Calculated properties

PBEsol run on L12 Fe3Ga, zinc atom occupying a gallium lattice site, 1 out of 8 finished: density of states within about 0.4 eV of the Fermi level = 0.727 states/eV per atom, spin polarisation near the Fermi level = -9.91 %, net spin moment of the cell = 54.65 μB, largest spin moment on one atom = 2.347 μB
HISS run on Ga3AlPSb3, (11-20) film, ≈8-Å-thick layer, indices in the ordered crystal's lattice basis finished: computed smallest direct gap = 1.906 eV
HISS run on MnAs2F12, sheet finished: ionization energy = 10.87 eV
PBEsol run on intermetallic BaCa3Pd (P63/mmc, No. 194) finished: volume = 37.9 Å³/atom
Hartree-Fock run on Cs3RbAg2PAs (Pm) (remark: doubtful: it includes the strain energy of another functional's geometry) finished: energy of mixing from Cs4Ag2PAs and Rb4Ag2PAs in the Amm2 structure = 2.823 meV/atom
PBEsol run on Sc3AsTe2 (C2/c), (010) surface, 6.0 Å film finished: surface energy = 1.23 J/m2
SevenNet-0 (machine-learned potential) run on (110) intermetallic Pt2Ni3Al5 surface (P4/mmm, No. 123), 8.3 Å slab finished: surface energy = 1.06 J/m2
HSE06 run on (101) intermetallic Mn4FeNi5 surface (P4/mmm, No. 123), 10.7 Å slab finished: work function = 3.72 eV
r2SCAN run on α-Sr2VO4 (I4/mmm), Sb substituting for V, 1 in 5 finished: lattice constant a = 3.854 Å, lattice constant c = 12.68 Å, mean distance from the doped site to its 6 nearest neighbours = 1.962 Å, change in volume per atom = 2.936 %
PBEsol run on intermetallic IrPtSn4 (P4/mmm, No. 123), nickel atom occupying an iridium lattice site, 1 out of 4 finished: density of states within about 0.4 eV of the Fermi level = 0.324 states/eV per atom
r2SCAN+D3(BJ)-ATM run on Sc4O5 (scandium oxide) (I4/m, No. 87), neutral interstitial hydrogen atom, supercell of 36 atoms, under scandium-rich conditions (remark: doubtful: it includes the strain energy of another functional's geometry) finished: defect formation energy = 0.89 eV
HSE06 run on Hf4NiSi (hafnium nickel silicide) (P4/mcc, No. 124), aluminum atom occupying a nickel lattice site, 1 out of 4 finished: density of states within about 0.4 eV of the Fermi level = 0.697 states/eV per atom
r2SCAN run on CrFe2Pd8 (C2/m), (001) surface, 11.6 Å film (remark: not the ground state) finished: net moment = 1.13 μB/atom
mBEEF run on ZrPtSe2Te2 (P3m1, No. 156), bismuth atom occupying a selenium lattice site (next to 3 Zr), 1 out of 8 (remark: doubtful: it includes the strain energy of another functional's geometry) finished: substitution energy = 2.31 eV
r2SCAN run on AgTlS (silver thallium sulfide) (Pnma, No. 62) finished: volume = 24.3 Å³/atom
r2SCAN run on intermetallic ZrTiPt2Pd4 (P4/mmm, No. 123) finished: energy of mixing from ZrPtPd2 and TiPtPd2 in the P4/mmm structure = 5.039 meV/atom
r2SCAN run on TiWCr2N2 (P4mm), (110) surface, 8.3 Å film finished: work function = 3.87 eV
PBEsol run on Sr3Mn2O7 (strontium manganese oxide) (I4/mmm, No. 139), iron atom occupying a manganese lattice site, 1 out of 8 (remark: not the ground state) finished: substitution energy = 1.36 eV
r2SCAN run on TaCo2Ni (P4/mmm) finished: lattice constant a = 3.658 Å, lattice constant c = 3.539 Å
LAK run on SrAg2S2 (strontium silver sulfide) (P-3m1, No. 164), (0001) face, 20.7 Å slab finished: electron affinity = 3.32 eV
PET-OMat-S (machine-learned potential) run on CoPtGe2 (P21/m), neutral Co-on-Pt antisite, 32-atom cell, from the pure elements finished: defect formation energy = 0.76 eV
r2SCAN+D3(BJ)-ATM run on Sr2GeO4 (Fddd), (010) surface, 5.2 Å film finished: ionization energy = 5.70 eV
r2SCAN run on intermetallic Co4Pd3Pt2Ni4 (Cm, No. 8) finished: computed band gap = 0.00 eV
MACE-MPA-0 (machine-learned potential) run on Y5S7 (yttrium sulfide) (C2/m, No. 12), phosphorus atom occupying a sulfur lattice site (site 2 of 4), 1 out of 21 finished: substitution energy = 1.67 eV
PBEsol run on intermetallic Ta4W3Mo4 (C2/m, No. 12) finished: lowest optical phonon at the zone centre (negative if imaginary) = 62.51 cm⁻¹
HSE06 run on D022 NbAl3 (I4/mmm), (100) surface, 5.7 Å film finished: computed band gap = 0.00 eV; vs experimental value: bulk NbAl3 (phase not stated): band gap 0 eV (metallic, no gap)
r2SCAN+rVV10+SOC run on Y3Ag3SnSe8 (yttrium silver tin selenide) (R-3m, No. 166), platinum atom occupying a silver lattice site, 1 out of 6 (remark: doubtful: it includes the strain energy of another functional's geometry) finished: substitution energy = 1.29 eV
r2SCAN run on SrAg2BiF8 (strontium silver bismuth fluoride) (P-1, No. 2) finished: density of states within about 0.4 eV of the Fermi level = 0.486 states/eV per atom
r2SCAN run on Ag3SiTe4 (I-42m, No. 121), gallium atom occupying a silicon lattice site, 1 out of 5 finished: density of states within about 0.4 eV of the Fermi level = 0.505 states/eV per atom
r2SCAN run on (100) intermetallic PdAu4In surface (C2/m, No. 12), 4.3 Å slab finished: work function = 5.07 eV
PBEsol run on Zr2TiSiO8 (Cmm2), neutral Ti vacancy, 48-atom cell, from the pure elements (remark: doubtful) finished: defect formation energy = 14.13 eV
r2SCAN run on Sc2Ir5B2Si (P4/mbm, No. 127), neutral antisite scandium on the iridium sublattice (4-fold site), 40-atom simulation cell, with respect to the elemental phases finished: defect formation energy = 1.69 eV